* an O vacancy holding one H in amorphous In-Ga oxide (In:Ga = 2:1), 17 sampled sites that can trap electrons, Fermi level at the conduction band minimum: HSE (remark: a learned potential made the glass; not checked against measurements) fraction of sites with thermodynamically stable charge state +1 100 %
* the reaction CHOH* → HCO* + H* on Si-terminated hexagonal MoSi2(10-11): RPBE//rev-vdW-DF2 activation energy from the adsorbed reactant 1.03 eV
* cubic boron arsenide (F-43m), complex formed by antisite arsenic on the boron sublattice and a hydrogen interstitial defect, lowest-energy configuration for each charge state: DD-r2SCAN (remark: not checked against measurements) minimum principal component of the elastic dipole tensor for q = 0 (positive = expansive) 15.6 eV, P_2 (q = 0), elastic dipole tensor eigenvalue with P_1 ≤ P_2 ≤ P_3 (positive for expansion) 19.8 eV, maximum eigenvalue of the elastic dipole tensor P_ij for q = 0 (positive = expansive) 19.8 eV
* gaseous SnMe3I⁻, doublet, anion of: iodotrimethyltin: ωB97X-D3(BJ) min. Sn-C distance (centre to ligand) 2.171 Å, maximum Sn–C distance (central atom to ligand) 2.228 Å, Sn–I distance 3.091 Å, smallest ∠(C–Sn–C) 99 deg, widest C–Sn–C angle 102 deg, C-Sn-I bond angle (min.) 93 deg
* 4H-silicon carbide (P6_3mc), cobalt substitutional on silicon, 4H polytype, charge 0, spin 1/2, on the hexagonal site of Si, about Cs symmetry, nucleus: C with 3 Si at 1.85 Å and 1 Co at 1.96 Å, 1.96 Å from the atom with the most spin: r2SCAN on HSE06 geometries (remark: may be spin-contaminated) atomic spin population (Voronoi partitioning) 0.116 electrons
* Ir–Au pair (neutral atoms, isolated), lowest-lying state found, unrestricted orbitals: scalar-relativistic Hartree-Fock (remark: unlike r2SCAN's) N↑ − N↓ at 1.3 Å separation 4, N↑ − N↓ at 1.4 Å separation 4, N↑ − N↓ at 1.8 Å separation 4, N↑ − N↓ at 2 Å separation 4
* transition state in the aqueous oxidation of the Ge-Si bond of GeH2(SiH3)-SiH3 (a cluster model of SiGe) by HOCl, 3 further explicit waters, etchant at 1 mol/L, one-step oxidation; at this point: Ge-O forms, Si-O forms, Ge-Si breaks, O-Cl breaks and H transfer: B3LYP-D4/C-PCM internuclear distance of the scissile Ge–Si bond to the leaving group 2.487 Å, imaginary frequency (absolute value) 341 1/cm, forming Ge–O bond distance 2.736 Å, entering group–reaction centre–leaving group angle 41 deg
* pristine (110) facet of Mo, ordered monolayer of the carboxylic acid C13H10O2 (R-COOH → RCOO* + ½ H2, R = biphenyl-4-yl), 4.09 × 10¹⁴ molecules/cm², 2 per cell: rev-vdW-DF2 (remark: not checked against measurements) work function of the surface without the monolayer 4.84 eV
* surface-bound BH on the (111) facet of rhodium, surface cell area 1.01 nm²: rev-vdW-DF2 mean reaction energy per adsorbate for forming the adlayer from BH3(g) and H2(g), at 15.9 nm⁻² -1.90 eV, mean reaction energy per adsorbate for forming the adlayer from BH3(g) and H2(g), at 17.9 nm⁻² -1.71 eV, mean reaction energy per adsorbate for forming the adlayer from BH3(g) and H2(g), at 19.9 nm⁻² -1.57 eV, mean reaction energy per adsorbate for forming the adlayer from BH3(g) and H2(g), at 23.8 nm⁻² -1.27 eV
* gas-phase reaction Zr(NMe2)2(OH)2 → Zr(NMe2)2(OH) + OH: r2SCAN-D4//PBE0-D3(BJ) (remark: not checked against measurements) BDE at 298 K 505.4 kJ/mol
* diamond cubic Si (Fd-3m), Fe on Si's site, charge +1, spin 3/2, about Cs symmetry, nucleus: Fe with 4 Si at 2.36 to 2.43 Å, part of the defect and with the most spin: r2SCAN on HSE06 geometries (remark: transition-metal guests' couplings missed their lab check; not fully relaxed; another electronic state than HSE06's; may be spin-contaminated; sensitive to the k-mesh; the orbital term is left out, and may be large) isotropic ⁵⁷Fe hyperfine coupling constant A_iso 0.82 MHz, ⁵⁷Fe dipolar hyperfine parameter A_dip (A∥ = A_iso + 2A_dip) 1.06 MHz
* hexagonal LaPt2B (P6_222), r2SCAN-relaxed structure: r2SCAN + Boltzmann transport with a constant relaxation time (remark: this method missed its lab check on Hall coefficients for a constant mean free path; a component's sign depends on the scattering that is assumed) normal Hall coefficient at 295 K (low field along a, negative for n-type conduction) -3.65 ×10⁻¹⁰ m³/C, low-field ordinary Hall coefficient R_H at 295 K for B ∥ c -23.3 ×10⁻¹⁰ m³/C, low-field ordinary Hall constant at 295 K, averaged over field directions (positive if hole-like) -10.2 ×10⁻¹⁰ m³/C